[r2SCAN] rhombohedral Y4MgAg2Zn [R-3m, No. 166]: elastic constant (C11) = 96.4 GPa, elastic constant (C12) = 48.7 GPa, elastic constant (C13) = 38.3 GPa, elastic constant (C33) = 107 GPa, elastic constant (C44) = 21.4 GPa, elastic constant (C14) = -5.7 GPa
[r2SCAN] monoclinic CaCuScSe3 [P21/m, No. 11]: elastic constant (C44) = 29.2 GPa, elastic constant (C55) = 31.2 GPa, elastic constant (C66) = 42.3 GPa, elastic constant (C15) = -5.4 GPa, elastic constant (C25) = -1.5 GPa, elastic constant (C35) = 6.6 GPa
[r2SCAN] monoclinic Ca2Ir2GaAl3 [Cm, No. 8]: elastic constant (C44) = 69.9 GPa, elastic constant (C55) = 35.8 GPa, elastic constant (C66) = 30.2 GPa, elastic constant (C15) = -0.5 GPa, elastic constant (C25) = 2.9 GPa, elastic constant (C35) = 0.2 GPa
[r2SCAN] VPt6Sb [P4/mmm]: elastic constant (C11) = 289 GPa, elastic constant (C12) = 181 GPa, elastic constant (C13) = 186 GPa, elastic constant (C33) = 282 GPa, elastic constant (C44) = 55.8 GPa, elastic constant (C66) = 84.7 GPa
[r2SCAN] Sr2RuTaO6 [Fm-3m]: elastic constant (C11) = 334 GPa, elastic constant (C12) = 121 GPa, elastic constant (C44) = 64.5 GPa
[r2SCAN] tetragonal Sc3Ir2Cu [P4/mmm, No. 123]: elastic constant (C11) = 243 GPa, elastic constant (C12) = 90.2 GPa, elastic constant (C13) = 102 GPa, elastic constant (C33) = 199 GPa, elastic constant (C44) = 72.6 GPa, elastic constant (C66) = 66.2 GPa
[r2SCAN] tetragonal Pd7SbP2 [I4/mmm, No. 139]: elastic constant (C11) = 230 GPa, elastic constant (C12) = 153 GPa, elastic constant (C13) = 119 GPa, elastic constant (C33) = 239 GPa, elastic constant (C44) = 46.4 GPa, elastic constant (C66) = 6.9 GPa
[r²SCAN+rVV10] tetragonal CuAuGa2Te4 [I-4, No. 82]: elastic constant (C11) = 78.3 GPa, elastic constant (C12) = 47.1 GPa, elastic constant (C13) = 47.3 GPa, elastic constant (C33) = 76.6 GPa, elastic constant (C44) = 32.5 GPa, elastic constant (C66) = 33.6 GPa
[r2SCAN] tetragonal Ni9CuSn2 [P4/mmm, No. 123]: elastic constant (C11) = 254 GPa, elastic constant (C12) = 157 GPa, elastic constant (C13) = 160 GPa, elastic constant (C33) = 248 GPa, elastic constant (C44) = 111 GPa, elastic constant (C66) = 104 GPa
[r2SCAN] W3NiRh4 [I4/mmm]: elastic constant (C11) = 415 GPa, elastic constant (C12) = 256 GPa, elastic constant (C13) = 234 GPa, elastic constant (C33) = 449 GPa, elastic constant (C44) = 173 GPa, elastic constant (C66) = 220 GPa
[r2SCAN] orthorhombic Zr6NiRu5 [Immm, No. 71]: elastic constant (C44) = 67.3 GPa, elastic constant (C55) = 87.0 GPa, elastic constant (C66) = 65.1 GPa
[r²SCAN+rVV10] triclinic C40H24CuN6O6 [P-1, No. 2]: elastic constant (C11) = 60.0 GPa, elastic constant (C12) = 14.0 GPa, elastic constant (C13) = 25.2 GPa, elastic constant (C22) = 18.7 GPa, elastic constant (C23) = 9.3 GPa, elastic constant (C33) = 24.5 GPa
[r2SCAN] Na3Mg2SbS6 [C2/m]: elastic constant (C44) = 29.2 GPa, elastic constant (C55) = 30.8 GPa, elastic constant (C66) = 37.9 GPa, elastic constant (C15) = -3.9 GPa, elastic constant (C25) = 4.3 GPa, elastic constant (C35) = 0.0 GPa
[r2SCAN] PdAuGa4 [P4/mmm]: elastic constant (C11) = 123 GPa, elastic constant (C12) = 73.3 GPa, elastic constant (C13) = 88.1 GPa, elastic constant (C33) = 113 GPa, elastic constant (C44) = 26.8 GPa, elastic constant (C66) = 12.5 GPa
[r2SCAN] orthorhombic SrNiZrS3 [Cmcm, No. 63]: elastic constant (C11) = 176 GPa, elastic constant (C12) = 51.1 GPa, elastic constant (C13) = 31.4 GPa, elastic constant (C22) = 117 GPa, elastic constant (C23) = 47.1 GPa, elastic constant (C33) = 181 GPa
[r2SCAN] Ti3Ni2Pd2Sb4 [Pm]: elastic constant (C46) = -4.0 GPa
[r2SCAN] tetragonal Tb2Pd2Pb [P4/mbm, No. 127]: elastic constant (C11) = 136 GPa, elastic constant (C12) = 69.3 GPa, elastic constant (C13) = 72.1 GPa, elastic constant (C33) = 122 GPa, elastic constant (C44) = 34.5 GPa, elastic constant (C66) = 34.0 GPa
[r2SCAN] orthorhombic CrRu2Ir5 [Fmm2, No. 42]: elastic constant (C44) = 124 GPa, elastic constant (C55) = 201 GPa, elastic constant (C66) = 132 GPa
[r2SCAN] FeIr5 [P2/m]: elastic constant (C44) = 173 GPa, elastic constant (C55) = 153 GPa, elastic constant (C66) = 212 GPa, elastic constant (C15) = -39.3 GPa, elastic constant (C25) = 39.3 GPa, elastic constant (C35) = -9.7 GPa
[r2SCAN] orthorhombic Y5W2C7 [Cmmm, No. 65]: elastic constant (C11) = 372 GPa, elastic constant (C12) = 80.7 GPa, elastic constant (C13) = 49.3 GPa, elastic constant (C22) = 306 GPa, elastic constant (C23) = 94.8 GPa, elastic constant (C33) = 292 GPa
[r²SCAN+rVV10] orthorhombic Ag3VSe2S2 [Cmm2, No. 35]: elastic constant (C11) = 34.0 GPa, elastic constant (C12) = 26.3 GPa, elastic constant (C13) = 12.4 GPa, elastic constant (C22) = 41.2 GPa, elastic constant (C23) = 15.1 GPa, elastic constant (C33) = 48.6 GPa
[r²SCAN+U] rhombohedral NiGa2SnO6 [R3, No. 146]: elastic constant (C15) = 1.2 GPa
[r2SCAN] orthorhombic Ba2Pd2Pt [Immm, No. 71]: elastic constant (C44) = 13.7 GPa, elastic constant (C55) = 9.9 GPa, elastic constant (C66) = 33.7 GPa
[r²SCAN+U] monoclinic MnWMoO6 [Pc, No. 7]: elastic constant (C44) = 76.8 GPa, elastic constant (C55) = 77.0 GPa, elastic constant (C66) = 171 GPa, elastic constant (C15) = -7.7 GPa, elastic constant (C25) = -0.9 GPa, elastic constant (C35) = -1.0 GPa
[r²SCAN+rVV10] monoclinic Be(NH3)2F2 [P21/c, No. 14]: elastic constant (C44) = 5.5 GPa, elastic constant (C55) = 12.0 GPa, elastic constant (C66) = 10.4 GPa, elastic constant (C15) = 3.1 GPa, elastic constant (C25) = -1.6 GPa, elastic constant (C35) = 7.6 GPa
[r2SCAN] orthorhombic Mg2GaNbN4 [Pmn21, No. 31]: elastic constant (C11) = 265 GPa, elastic constant (C12) = 111 GPa, elastic constant (C13) = 103 GPa, elastic constant (C22) = 248 GPa, elastic constant (C23) = 104 GPa, elastic constant (C33) = 190 GPa
[r2SCAN] A15 Nb3Pt [Pm-3n]: elastic constant (C11) = 397 GPa, elastic constant (C12) = 126 GPa, elastic constant (C44) = 65.2 GPa
[r2SCAN] BaAuSn [Imm2]: elastic constant (C44) = 27.0 GPa, elastic constant (C55) = 34.8 GPa, elastic constant (C66) = 24.3 GPa
[r²SCAN+U] orthorhombic ZnFeF5·2H2O [Imma, No. 74]: elastic constant (C11) = 150 GPa, elastic constant (C12) = 52.4 GPa, elastic constant (C13) = 40.6 GPa, elastic constant (C22) = 100 GPa, elastic constant (C23) = 40.5 GPa, elastic constant (C33) = 74.4 GPa
[r2SCAN] monoclinic LaMoO4F [C2/m, No. 12]: elastic constant (C44) = 8.9 GPa, elastic constant (C55) = 22.6 GPa, elastic constant (C66) = 4.4 GPa, elastic constant (C15) = 12.7 GPa, elastic constant (C25) = -2.6 GPa, elastic constant (C35) = 1.5 GPa
[r²SCAN+U] triclinic Mg2FeV3O11 [P-1, No. 2]: elastic constant (C44) = 39.8 GPa, elastic constant (C55) = 34.2 GPa, elastic constant (C66) = 44.5 GPa, elastic constant (C14) = -6.7 GPa, elastic constant (C15) = 7.0 GPa, elastic constant (C16) = -6.4 GPa
[r²SCAN+rVV10] monoclinic BaSbF [P21/m, No. 11]: elastic constant (C46) = -7.2 GPa